DFT results

| compound | symmetry | functional | B<sub>0</sub> [GPa] |
|---|---|---|---|
| B4Al2PSb5 | P3m1 | PET-OMat-S (machine-learned potential) | 80 |